Computed values

When Ga on Hf's site next to interstitial H in HfZrO4 (Pc) (polar orthorhombic phase, Hf and Zr in alternate (001) planes, charge +1, spin 1/2, about C1 symmetry, nucleus: Zr with 7 O at 2.04 to 2.28 Å, 2.14 Å from the atom with the most spin) is calculated with r2SCAN on HSE06 geometries (remark: a lower, rearranged state exists; the isotropic part is numerically unsure by about 3 MHz; the isotropic part lacks core polarization; in a test radical the isotropic part was over 25% off the all-electron value), the ⁹¹Zr Fermi contact term A_iso is 6.85 MHz.
When a pair made of oxygen-site chlorine and zirconium-site aluminum in m-ZrO2 (charge -1, spin 1/2, on the O site with 3 Zr at a mean 2.09 Å, about C1 symmetry, nucleus: Zr with 7 O at 2.05 to 2.31 Å, 5.65 Å from the atom with the most spin) is calculated with r2SCAN on HSE06 geometries (remark: hardly checked against measurements for such a metal; much of the isotropic part may be the PAW potential's error; the isotropic part is numerically unsure by about 3 MHz; the orbital term is left out, and may be large; the isotropic part lacks core polarization; in a test radical the isotropic part was over 25% off the all-electron value), the ⁹¹Zr Fermi contact term A_iso is -5.40 MHz.